Computed values

1. non-crystalline Sn₀.₇₆Zn₀.₂₄O₁.₇₆: r2SCAN+rVV10 (remark: a learned potential made the glass) electronic dielectric constant 4.35, static dielectric constant 15.3